DFT results

According to r2SCAN+rVV10, a free-standing (-101) film of 8 cation layers cut from monoclinic (P21/c) Hf0.5Zr0.5O2 (Hf and Zr in alternate planes, with 3 HF taken up on each face per 35 Å² cell) (remark: not checked against measurements) has a change from the bulk in the spacing between cation layers 1 and 2 (counted from the surface, mean of both faces) of -0.1 %, a change from the bulk in the spacing between cation layers 2 and 3 (counted from the surface, mean of both faces) of 1.1 %, a change from the bulk in the spacing between cation layers 3 and 4 (counted from the surface, mean of both faces) of 0.1 % and a change from the bulk in the spacing between cation layers 4 and 5 (counted from the surface, mean of both faces) of 0.4 %.
According to r2SCAN+rVV10, a substrate-free HfO2 film 6 cation layers thick, cut parallel to the (110) plane of the tetragonal P42/nmc crystal (indexed on a 3.6 × 3.6 × 5.2 Å cell, with 3 H2O taken up on each face per 26 Å² cell) (remark: not checked against measurements) has a change from the bulk in the spacing between cation layers 1 and 2 (counted from the surface, mean of both faces) of 0.0 %, a change from the bulk in the spacing between cation layers 2 and 3 (counted from the surface, mean of both faces) of -0.2 % and a change from the bulk in the spacing between cation layers 3 and 4 (counted from the surface, mean of both faces) of 0.1 %.
At the r2SCAN+rVV10 level, a substrate-free ZrO2 film 5 cation layers thick, cut parallel to the (101) plane of the tetragonal P42/nmc crystal (indexed on a 3.6 × 3.6 × 5.2 Å cell, with 5 H2O taken up on each face per 45 Å² cell) (remark: not checked against measurements; some molecules are loosely bound and turn easily; sensitive to the arrangement of H) shows a change from the bulk in the spacing between cation layers 1 and 2 (counted from the face with the higher vacuum level) of 0.9 %, a change from the bulk in the spacing between cation layers 2 and 3 (counted from the face with the higher vacuum level) of 0.4 %, a change from the bulk in the spacing between cation layers 3 and 4 (counted from the face with the higher vacuum level) of 0.4 % and a change from the bulk in the spacing between cation layers 4 and 5 (counted from the face with the higher vacuum level) of 1.0 %.
According to r2SCAN+rVV10, a free-standing rutile (P42/mnm) TiO2(001) slab with 12 cation layers (bare) (remark: this method missed its lab check) has a change from the bulk in the spacing between cation layers 1 and 2 (counted from the surface, mean of both faces) of -44.0 %, a change from the bulk in the spacing between cation layers 2 and 3 (counted from the surface, mean of both faces) of 38.3 %, a change from the bulk in the spacing between cation layers 3 and 4 (counted from the surface, mean of both faces) of -26.9 %, a change from the bulk in the spacing between cation layers 4 and 5 (counted from the surface, mean of both faces) of 24.8 %, a change from the bulk in the spacing between cation layers 5 and 6 (counted from the surface, mean of both faces) of -20.8 % and a change from the bulk in the spacing between cation layers 6 and 7 (counted from the surface, mean of both faces) of 21.4 %.